First-principles data

gas-phase reaction HfI4 + B(OH)(OSiH3)2 → Hf(OB(OSiH3)2)I3 + HI, second reactant: a molecular model of boron's hydroxyl; surface modeled: silica | r²SCAN-D4//ωB97X-D3(BJ) (remark: not checked against measurements; the new group bends back onto the metal, which a surface may not allow) | reaction enthalpy at 298 K: -10.3 kJ/mol
the gas-phase reaction GeCpCl3 → GeCl3 + Cp | a collision-limit estimate on CCSD(T)//PBE0-D3(BJ) (remark: not checked against measurements) | log10 of an upper bound on the high-pressure rate constant in s⁻¹ (200 °C): -9.6 | log10 of an upper bound on the high-pressure rate constant in s⁻¹ (300 °C): -4.5 | log10 of an upper bound on the high-pressure rate constant in s⁻¹ (400 °C): -0.8
TiO2 in the anatase structure, stress-free, space group I41/amd, the ideal anatase cell's axes a ≤ b, single domain at 0 K and fixed strain | r²SCAN+rVV10 with PBEsol's Born charges and ε∞ (remark: this method missed its lab check) | static permittivity along a: 57.7 | static permittivity along b: 57.7 | static permittivity along c: 27.7
Ni (space group Fm-3m, cubic), cadmium as a solute on the (111) face, 12.0 Å terraces separated by type-A steps on unreconstructed (557), with one Cd atom adsorbed in a threefold fcc terrace hollow for every 7.3 Å of step | DFT-PBEsol | magnetic moment of Cd: 0.0 μB
amorphous InGaZnO4, Zn atom (bonded to 4 O; 2.78 Å from the defect) at an O vacancy holding one H (charge +1; as H on metal; the missing O was bonded to 1 Ga and 2 Zn; nearest metals Zn at 1.9 Å, Zn at 2.1 Å, Ga at 2.1 Å, Zn at 2.8 Å and In at 3.3 Å) | LAK on r²SCAN geometries (remark: such values missed their lab check; a learned potential made the glass; includes a lasting rearrangement of the glass) | quadrupole coupling C_Q of ⁶⁷Zn: 8.5 MHz
clean tungsten (110) surface, reaction [C4H12NSi]* + Ta(NMe2)5 → NMe2* + [C4H12NSi]Ta(NMe2)4* (Ta(NMe2)5 = pentakis(dimethylamido)tantalum) at a full inhibitor layer of bis(dimethylamino)dimethylsilane (bound by SiMe2(NMe2)2 → SiC4H12N* + C2H6N*; 1.3 per nm²), 10 Pa gas pressure, 1.48 nm² cell | transition-state theory on optB88-vdW//r²SCAN+rVV10 (remark: not checked against measurements; from a constrained structure, not a true saddle; the final products' energy is unknown; with estimated vibrations) | log10 of the net rate per site in s⁻¹, ignoring competing reactions (150 °C): -49.2 | log10 of the net rate per site in s⁻¹, ignoring competing reactions (250 °C): -41.0 | log10 of the net rate per site in s⁻¹, ignoring competing reactions (350 °C): -35.4
otherwise H-saturated Si(110) surface, band of the umbrella of SiH3 bonded to Si (one mode per cell) at the reacting site after the step Si2H6(g) → Si2H5* + H* (at two bonded surface atoms (bare Ge and bare Ge)), 1.3 nm² surface cell | r²SCAN+rVV10 (remark: not checked against measurements; this method's intensities are noisy on Si and Ge, and weak ones by twofold or more; the product may have lower forms) | infrared intensity (per cell, field normal to the surface): 32 km/mol
the reaction Al(CH3)3* → Al(CH3)2* + CH3* on Al-terminated θ-CuAl2(001) | optB88-vdW//rev-vdW-DF2 (remark: this method puts whole depositions too far uphill) | reaction energy (each species adsorbed separately): -0.02 eV
adsorbed SiCl3CH3 on Ni/Si-terminated NiSi(111) | rev-vdW-DF2 | zero-point energy change on adsorption: 0.01 eV | net Bader charge on the adsorbate: -0.04 e | work function change on adsorption (one adsorbate per 1.16 nm²): -0.13 eV | highest harmonic wavenumber of the adsorbate: 3036 cm-1
bare (100) face of TiN, reaction [C4H9S]* + Mo(MeCp)(CO)2(NO) → [C4H9S]Mo(MeCp)(CO)(NO)* + CO (Mo(MeCp)(CO)2(NO) = dicarbonyl(methylcyclopentadienyl)(nitrosyl)molybdenum) at a full inhibitor layer of butanethiol (bound by BuSH → C4H9S* + ½ H2; 5.6 per nm²), 10 Pa gas pressure, 1.78 nm² cell | transition-state theory on optB88-vdW//r²SCAN+rVV10 (remark: not checked against measurements; from a constrained structure, not a true saddle; the final products' energy is unknown; the reference layer relaxed to a lower form; with estimated vibrations) | log10 of the net rate per site in s⁻¹, ignoring competing reactions (150 °C): -49.4 | log10 of the net rate per site in s⁻¹, ignoring competing reactions (250 °C): -40.6 | log10 of the net rate per site in s⁻¹, ignoring competing reactions (350 °C): -34.6
a-WO3 surface (4.1 OH nm⁻²) representing the native oxide of tungsten, bis(ethylcyclopentadienyl)ruthenium adsorbed on a full inhibitor layer of bis(dimethylamino)dimethylsilane (bound by SiMe2(NMe2)2 + 2 H* → SiC4H13N* + C2H7N; 2.0 per nm²), less one molecule per cell,, 10 Pa gas pressure, 1.46 nm² cell | transition-state theory on rev-vdW-DF2//r²SCAN+rVV10 (remark: not checked against measurements; one patch of a glass that a learned potential made; with estimated vibrations) | log10 of the equilibrium fractional coverage by the intact molecule, ignoring reactions (250 °C): -5.5
gas-phase dissociation GaMe2(OMe)⁺ → GaMe2 + OCH3⁺ (rearranged) | ωB97M-V//ωB97X-D3(BJ) (remark: not checked against measurements) | dissociation energy at 0 K: 2.39 eV
HfZrO4 (space group Pc), interstitial H, polar orthorhombic phase, Hf and Zr in alternate (001) planes, charge +1, C1 symmetry, local vibrational mode: the 3rd highest of 3, a bend or wag of H across its bond to O | HSE06 at r²SCAN's lattice (remark: may lie within the host's longitudinal optical band) | harmonic wavenumber: 848 cm-1
In-Ga-Zn oxide (amorphous, 5:1:6 metal atomic ratio), O atom (neighbours Zn at 1.97 Å (which has 4 O), Zn at 2.04 Å (4 O), In at 2.13 Å (4 O), In at 2.27 Å (6 O); 2.62 Å from the defect) at an O vacancy holding one H (charge +1; as H on metal; the missing O was bonded to 1 In, 1 Ga and 1 Zn; nearest metals Ga at 1.8 Å, In at 2.0 Å, Zn at 2.8 Å, In at 3.4 Å and Zn at 3.7 Å) | HSE06 ΔSCF on r²SCAN geometries (remark: not checked against measurements; a learned potential made the glass; without the cell's charged background, about 0.2 eV higher per unit of positive charge) | core-level O 1s binding-energy shift (relative to its element's mean in the defect-free film): 0.21 eV
polar orthorhombic (Pca21) ZrO2 with La on 6.25% of the cation sites and compensating vacancies on 1.56% of the O sites, (001) film at +2% biaxial strain, one quasi-random Zr30La2O63 cell | HSE06 on r²SCAN+rVV10 geometries (remark: not checked against measurements) | calculated band gap (counting any defect levels): 4.8 eV
amorphous-phase AlOF, ligand transfer F* + SiCl4 → Cl* + SiFCl3, which hands Cl to a top Al atom (originally bonded to 4 F and 2 O), 1.39 nm² supercell | transition-state theory on ωB97M-V//r²SCAN+rVV10 (remark: r2SCAN+rVV10 missed its lab check on barriers; a lower path may exist; one site of one small amorphous model; the starting site has a lower form) | log10 of the rate of crossing the barrier in s⁻¹ (from the gas at 1 Torr, per free site, 150 °C): -7.8 | log10 of the rate of crossing the barrier in s⁻¹ (from the gas at 1 Torr, per free site, 250 °C): -6.2 | log10 of the rate of crossing the barrier in s⁻¹ (from the gas at 1 Torr, per free site, 350 °C): -5.0 | log10 of the rate constant of crossing the barrier in s⁻¹ (from the adsorbed state, 150 °C): -2.7 | log10 of the rate constant of crossing the barrier in s⁻¹ (from the adsorbed state, 250 °C): 0.0 | log10 of the rate constant of crossing the barrier in s⁻¹ (from the adsorbed state, 350 °C): 1.8